| Crystal | Case | Functional | Remark | Stable charge q (E_F at the ML WS₂ VBM) [e] | Most stable charge state for E_F at the CBM of single-layer WS₂ [e] |
|---|---|---|---|---|---|
| S_O substitutional defect near the interface of amorphous HfO₂ on 1L WS₂ | site in the amorphous HfO₂ film, 1.3 Å off interface 1, CN = 3 (Hf) | HSE06+D3(BJ) | one site in one model; shallow levels aren't counted; includes a wider rearrangement of the stack | 2 | 0.00 |